Task: estimate the ωB97X-D3(BJ) result for gaseous OsH4⁺ (doublet, cation of: osmium tetrahydride).
Answer: Os–H distance (center to ligand) 1.561 Å, smallest hydrogen–osmium–hydrogen angle 59 ° and largest H–Os–H bond angle 99 °